Simulation summary

Q: What does HSE06 on r2SCAN geometries give for an O atom (bonded to 4 In; 3.29 Å from the defect) at interstitial H (charge -1; as a hydroxyl; nearest metals Zn at 2.5 Å, Zn at 2.7 Å, In at 2.8 Å, In at 2.8 Å and In at 3.0 Å) in a-In-Zn-O (cation ratio In:Zn = 1:1) (remark: such values missed their lab check; a learned potential made the glass; it may ionize in a larger cell; metals trap two of the electrons, and in HSE06 such forms are almost never as stable as charge +1)?
A: The ¹⁷O quadrupole coupling constant (C_Q) is 2.17 MHz.

Q: What does rev-vdW-DF2 give for monolayer GaSe-type InS on a polar monolayer of α-In2Se3-type In2S3 (1×1 on 1×1 cells, the polar layer strained to fit, the polar layer's dipole away from GaSe-type InS, which lies on its sixfold side) (remark: not checked against measurements)?
A: The valence band offset (GaSe-type InS's edge minus the polar layer's) is 0.643 eV, the valence band edge of GaSe-type InS relative to the vacuum below the polar layer is -5.122 eV, the conduction band offset (GaSe-type InS's edge minus the polar layer's) is 1.002 eV and the conduction band edge of GaSe-type InS relative to the vacuum below the polar layer is -3.556 eV.

Q: What does transition-state theory on HSE06-D3(BJ)//r2SCAN+rVV10 give for the reaction W(CO)6 → W(CO)5* + CO (neutral ligand's displacement) on hydroxylated monoclinic HfO2(-111), with 2.3 terminal OH and 2.3 bridging OH per nm² (1.31 nm² cell) (remark: not checked against measurements; the barrier may be largely the molecule's release from another site)?
A: The base-10 logarithm of the per-site rate (s⁻¹, per free site) of barrier crossing from the gas at 1 Torr and 100 °C is -5.9, the base-10 logarithm of the per-site rate (s⁻¹, per free site) of barrier crossing from the gas at 1 Torr and 200 °C is -4.7, the base-10 logarithm of the per-site rate (s⁻¹, per free site) of barrier crossing from the gas at 1 Torr and 300 °C is -3.8 and the base-10 logarithm of the per-site rate (s⁻¹, per free site) of barrier crossing from the gas at 1 Torr and 400 °C is -3.2.

Q: What does r2SCAN+rVV10 give for Cl_Si substitution at the coincidence-site-lattice interface between tetragonal MoSi2(110) and a graphene bilayer (one solute atom per 0.71 nm², matched at 4:13 surface cells, rotated by 13.9°, graphene strained by 2.1% and 1.8%) (remark: not checked against measurements; an idealized interface, with no sites tried inside the graphene; the solute relaxes over 1 Å off that site)?
A: The energy of the solute at its most stable segregation site minus that on a substitutional site in bulk MoSi2 is -3.85 eV.

Task: estimate the optB86b-vdW result for a bilayer of GaSe-type Ga2SeTe (Te-Ga-Ga-Se from the bottom) on ZrSe2 in AbC BccB stacking (sites lettered from the bottom, anions in capitals, strained to a common lattice) (remark: not checked against measurements; rough, as the gap is nearly or fully closed; sensitive to the choice of valence shells).
Answer: energy relative to AbC AbbA stacking 17.72 meV per unit cell and d_int (distance between the layers' facing atomic planes) 3.290 angstrom

Task: estimate the PBEsol ΔSCF on r2SCAN+rVV10 geometries result for a surface O atom (bonded to 3 W, and to Al of the adsorbate; 0.2 Å above the adsorbate-free surface's top heavy atom; one of 2 alike) beside the adsorbed product of the step AlMe3 → AlMe2* + Me* on W(110)-(2×1)-O (θ = 1/2, 3-fold hollow sites) (coverage 0.88 per nm²) (remark: its lab check passed, but had no case like this; the product may have lower forms).
Answer: O 1s binding energy (referenced to the Fermi level, calibrated to one measured line) 531.29 eV

Task: estimate the r2SCAN+rVV10 result for the reaction Zr* + CH3SH(g) → Zr(SCH3)* + H* (on O) at a top Zr atom (originally bonded to 6 O) on bare monoclinic ZrO2(-111) (1.33 nm² cell) (remark: not checked against measurements).
Answer: energy of reaction for ligand uptake -1.80 eV

Task: estimate the harmonic transition-state theory on optB88-vdW//rev-vdW-DF2 result for the decomposition of Al(C2H5)3* to Al(C2H5)2* + C2H5* on Al-terminated Al3Ta(110) with an overlayer of 17.2 Al atoms nm⁻² (1.4 nm² cell) (remark: the same calculation in rev-vdW-DF2 missed its lab check on clean surfaces' barriers; the surface itself rearranges; may be too fast, as any rise to the separated fragments isn't counted).
Answer: log10(k_f/s⁻¹) at 200 °C 10.6, log10(k_f/s⁻¹) at 300 °C 10.9, log10(k_f/s⁻¹) at 400 °C 11.1 and common logarithm of the reaction probability per molecule striking the surface from the gas at 300 °C 0.0

Q: What does PBEsol on HSE06 geometries give for Hf at the Al position paired with an O-site vacancy (Hf_Al–V_O) in θ-Al2O3 (charge 0, spin 1/2, on the Al site with 6 O at a mean 1.93 Å and the O site with 3 Al at a mean 1.79 Å, about Cs symmetry, nucleus: O with 3 Al at 1.79 to 2.03 Å and 1 Hf at 2.15 Å, 2.15 Å from the atom with the most spin, mean of 2 alike)?
A: The isotropic part of the ¹⁷O hyperfine tensor is 0.03 MHz, the anisotropic ¹⁷O hyperfine coupling constant b (A∥ = a + 2b) is -2.19 MHz, the ¹⁷O nuclear quadrupole coupling e²Qq/h is -1.25 MHz and the Voronoi spin population of the atom is 0.029 electrons.

Task: estimate the DFT-HSE06 result for O interstitial near the amorphous HfO2/amorphous Al2O3 interface (3.2 Å into the amorphous HfO2 from interface 2, bonded to 1 Al + 1 Hf + 1 O at charge +2, bonded to 1 Al + 2 Hf at charge -2) (remark: one site in one model; its depth differs with its charge; this method missed its lab check; includes rebonding).
Answer: configuration coordinate displacement ΔQ for the 0/-2 transition 23.9 amu^½ Å

Q: What does r2SCAN+rVV10 give for wurtzite-type AlN with yttrium substituted on 33.3% of the cation sites ((0001) film at +1% biaxial strain, one quasi-random Al32Y16N48 cell, uniform polarization reversal through the layered hexagonal structure)?
A: The V‡ per cation site is 23.82 Å³, the lattice parameter ratio c/a of the transition-state structure is 1.425 and the theoretical energy band gap (at the transition state) is 1.95 eV.

Task: estimate the HSE06 on r2SCAN geometries result for an O atom (bonded to 2 In and 2 Zn; to 2 In and 1 Zn without the defect; 3.25 Å from the defect) at an O vacancy with one H 3.6 Å away (charge -1; as H on metal; the missing O was bonded to 2 In and 1 Zn; the metals nearest to the vacant site are In at 1.6 Å, In at 2.1 Å, In at 2.2 Å, Zn at 2.6 Å and Zn at 3.1 Å) in amorphous mixed oxide of indium, gallium and zinc in the atomic proportions 3:1:1 (remark: such values missed their lab check; a learned potential made the glass; it may ionize in a larger cell; metals trap two of the electrons, and in HSE06 such forms are almost never as stable as charge +1).
Answer: ¹⁷O quadrupole coupling constant (C_Q) 2.23 MHz

Task: estimate the DFT-PBEsol result for the band of the C-C stretch of CH3 bonded to C (mixed with the C-C stretch of CH2 bonded to C and Si; one mode per cell) at the reacting site after the step O-H* + Si(nPr)Cl3 → O-Si(nPr)Cl2* + HCl on a-SiO2 with 4.1 surface OH sites per nm² (1.5 nm² cell) (remark: such values missed their lab check in r2SCAN+rVV10; one small patch, and a learned potential made the glass; the product may have lower forms).
Answer: harmonic frequency ω 1033 cm-1

Q: What does r2SCAN+rVV10 give for the reaction C (second layer) + Si (top layer) → C (top layer) + Si (second layer) (direct exchange between the top two layers; the two bonded atoms swap places directly, with no adatom or vacancy to help) on clean strained-Si (001) surface (2×1, +1.5% in-plane strain) (2.44 nm² cell) (remark: not checked against measurements; the reference surface relaxed to a lower form)?
A: The activation energy is 1.52 eV.

Task: estimate the DD-RSH-CAM result for Li at the In position (Li_In) in In3AlAs4 (P-43m, #215) (an ordered alloy) (remark: spin-orbit coupling matters here, and is left out; may be too deep; a charge may not be stable).
Answer: ε(0/-) − E_v 0.25 eV, E_c − ε(0/-) 0.90 eV, ε(-/2-) − E_v 0.46 eV and E_c − ε(-/2-) 0.69 eV

Task: estimate the rev-vdW-DF2 result for the splitting of surface-bound N2H4 into 2 surface-bound NH2 fragments on ruthenium(0001) with a pre-existing oxygen coverage of 5.9 atoms per nm² (1.02 nm² cell).
Answer: breaking N–N bond length in the transition state 1.95 angstrom, absolute value of the transition-state imaginary frequency, frozen slab 325 cm-1, net atomic Bader charges summed over the adsorbate in the transition state -0.05 e and zero-point energy contribution to the forward activation barrier -0.11 eV

Task: estimate the DFT-r2SCAN result for Co on Si's site at the Lomer edge dislocation in Si (Fd-3m) (Burgers vector 1/2⟨110⟩, line along ⟨110⟩, glide plane (001), core structure: 5/7 ring, one defect per 15.4 Å of line) (remark: this method missed its lab check; may be much too strong, as the cell's other dislocations add to the shear; the crystal between the cell's cores is strongly sheared).
Answer: binding energy to the dislocation (positive = attractive) at a Fermi level 0.54 eV above the VBM 0.98 eV

Q: What does DFT-HSE06 give for antisite Ga on the As sublattice paired with N at the As position (Ga_As–N_As) in GaAs (charge 0, spin 1, about Cs symmetry, nucleus: Ga with 3 As at 2.46 to 2.47 Å and 1 Ga at 2.48 Å, 2.48 Å from the atom with the most spin) (remark: the ground state is unsure; the isotropic part lacks core polarization)?
A: The ⁶⁹Ga isotropic hyperfine coupling is 89.7 MHz and the b(⁶⁹Ga) (axial hf term, A∥ = a + 2b) is 11.5 MHz.

Q: What does DFT-r2SCAN give for an O atom (bonded to 1 In and 3 Zn; 2.93 Å from the defect) at interstitial H (charge +1; as a hydroxyl; nearest metals Zn at 2.4 Å, Zn at 2.5 Å, In at 2.6 Å, In at 2.7 Å and In at 2.7 Å) in a-In-Zn-O (cation ratio In:Zn = 1:3) (remark: not checked against measurements; a learned potential made the glass; without the cell's charged background, about 0.2 eV higher per unit of positive charge; with the core hole its sign may differ)?
A: The initial-state oxygen 1s core-electron binding energy minus its mean value in the film without defects is -0.15 eV and the initial-state O 1s core-level binding energy shift relative to the same atom in the defect-free structure is 0.05 eV.

Task: estimate the LDA on r2SCAN+rVV10 geometries result for an MFM capacitor at V = 0 (film: Pca21 HfO2 (001), both electrodes: Mo (110)) (8 cation planes thick, bcc Mo strained to fit the film, abrupt single-domain model, polarization counted from cubic fluorite, with 1 O added for each outermost cation at its top interface, polarized toward the top interface) (remark: not checked against measurements).
Answer: Φ_n(top interface) − Φ_n(stoichiometric top interface) -0.43 eV

Task: estimate the ωB97M-V/SMD//B3LYP-D4 result for the second intermediate in the aqueous cleavage of the Si-N bond of Si(NH2)2(OH)-N(SiH3)2 (a cluster model of silicon nitride) by HF with H3PO4 (3 further explicit waters, etchant at 1 mol/L, its parts already together, associative path; at this point: adduct).
Answer: Wiberg bond order (WBO) of the silicon–nitrogen bond to the leaving group 0.69, net atomic charge of the silicon centre from intrinsic atomic orbitals 1.79 e and IAO charge q(N) of the leaving atom -1.34 e

Task: estimate the PBEsol (partly with r2SCAN force constants) + T-matrix and Boltzmann transport result for As at the O position (As_O) in alpha-Ga2O3 (charge +5, As relaxed off the site, like an interstitial beside a vacancy, no free-carrier scattering, 1e20 defects/cm³, averaged over directions) (remark: the same calculation in r2SCAN missed its lab check on dopants that give free carriers; the defect's scattering is probably a little low).
Answer: lattice thermal conductivity κ_L at 200 K 11.1 W m⁻¹ K⁻¹, lattice thermal conductivity κ_L at 400 K 6.90 W m⁻¹ K⁻¹ and lattice thermal conductivity κ_L at 600 K 5.19 W m⁻¹ K⁻¹

Task: estimate the DFT-HSE06 result for B at the Al position paired with O at the N position (B_Al–O_N) in AlN (charge 0, spin 1/2, about Cs symmetry, nucleus: Al with 4 N at 1.89 to 1.92 Å, 3.11 Å from the atom with the most spin, mean of 2 alike) (remark: the isotropic part lacks core polarization).
Answer: ²⁷Al principal hyperfine constant A_ii (smallest in magnitude) 20.7 MHz, principal ²⁷Al hyperfine coupling of second-largest magnitude 21.3 MHz and ²⁷Al principal hyperfine constant A_ii (largest in magnitude) 25.6 MHz

Q: What does DFT-HSE06 give for an As-site vacancy (V_As) in AlAs (net spin 0 μB at charge +3 and 1 μB at charge +2) (remark: one charge is never the lowest (negative U); such values missed their lab check)?
A: The E(q = +3, R_eq of q = +2) − E(q = +3, R_eq of q = +3) is 0.61 eV, the Huang–Rhys S of the final charge state +3 after a vertical transition at the geometry of charge state +2 is 32, the effective vibrational quantum ħΩ at charge +3 along the generalized coordinate Q between charge states +3 and +2 is 19 meV, the E(q = +2, R_eq of q = +3) − E(q = +2, R_eq of q = +2) is 0.43 eV, the Huang–Rhys S of the final charge state +2 after a vertical transition at the geometry of charge state +3 is 23 and the effective vibrational quantum ħΩ at charge +2 along the generalized coordinate Q between charge states +3 and +2 is 18 meV.